DFT results

[r²SCAN] Fe-Co-Al compound Fe₂Co₃Al (P4/mmm): shear modulus μ = 122 GPa, Young's modulus (Y) = 305 GPa
[r²SCAN] Fe-Ni compound Fe₃Ni (R3̄m): enthalpy of formation = -0.05 eV atom⁻¹
[HSE] ZnBeS₂ (zinc beryllium sulfide) (Pmm2): calculated smallest direct band-gap energy Eg,dir = 3.92 eV, ρ_calc = 3.39 g cm⁻³, ΔE vs. competing phases = 37 meV per atom
[isotropic Eliashberg theory in r²SCAN] ScZrN2 (P-3m1): superconducting Tc within the isotropic approximation to Eliashberg theory = 6.5 K
[HSE] ordered BeSe₀.₅S₀.₅ (I4̄2d): calculated electronic band gap = 3.69 eV
[r²SCAN] delta-dinickel silicide: root-mean-square Fermi speed ⟨v_F²⟩^(1/2) = 3.97 10⁵ m/s
[Boltzmann equation in PET-MAD, on a structure that the potential relaxed and DFT didn't] HfW₂N₄ (hafnium tungsten nitride) (Pnnm), temperature: 300: MLIP-BTE fraction of phonon thermal conductivity arising from intermode tunneling at 300 K = 0.44 %, τ_4ph⁻¹/τ_tot⁻¹ for heat-carrying phonons at T = 300 K (machine-learned potential, Boltzmann equation) = 5.5 %, cutoff MFP giving half of the total lattice thermal conductivity at 300 K by the BTE with a machine-learned force field = 64.8 nm, κL along a at 300 K (MLIP, BTE) = 15.91 W/m-K, lattice thermal conductivity along the b axis at 300 K from the Boltzmann transport equation with a machine-learning potential = 30.22 W/m-K, lattice contribution to the c-axis thermal conductivity at 300 K from Boltzmann transport theory with a machine learning potential (MLP) = 55.09 W/m-K
[HSE] Mg₅CdS₆ (magnesium cadmium sulfide) (C2/m): enthalpy of formation = -1.42 eV atom⁻¹
[HSE] CsGa₃Sb₄ (cesium gallium antimonide) (C222): calculated smallest direct band-gap energy Eg,dir = 1.23 eV
[HSE] AcVO₄ (actinium vanadium oxide) (I4₁/a): calculated electronic band gap = 4.88 eV
[r²SCAN+D4] C₂H₆B₂F₂(011̄) (P1̄): surface energy per unit area = 0.09 J/m²
[r²SCAN+rVV10] PdSiSe₃ (C2/m): average volume per atom = 23.9 A^3/atom